DFT results

Si-terminated C49-TiSi2(021) with one Ti atom 4.5 Å below the surface replaced by Rh, axes a < c < b by rev-vdW-DF2 (remark: this method missed its lab check on pure metals; the real surface would probably be partly covered by its own adatoms) → substitution energy (Rh taken from solid Rh, Ti returned to solid Ti) 1.74 eV